Compound & Case & Theory & Bader net charge Q$_{ads}$ [e] & ΔWF on adsorption, 1.75 nm² per adsorbate [eV] & top harmonic vibrational frequency of the adsorbed species [cm⁻¹] \\
\hline
Mo(CH3C(O)CC(CH3)O)(acac) adsorbed on Mo(110) & acac: acetylacetonate & rev-vdW-DF2 & -2.58 & -0.94 & 3059 \\